DFT results

formula; symmetry; system; functional; remark; result
SrAuCuSi₂; I4̄m2; [001] axis strained uniaxially by -0.8%; PET-OMAD-S (machine-learned potential); without LO-TO splitting; top zone-centre optical mode 384 cm-1
wurtzite ZnO; -; biaxial ε∥ = +1.2%, (101̄0) plane; r2SCAN meta-GGA; -; "strain-induced change in total energy 2.046 meV atom⁻¹; mean in-plane stress σ∥ (positive = tensile) 2.316 GPa"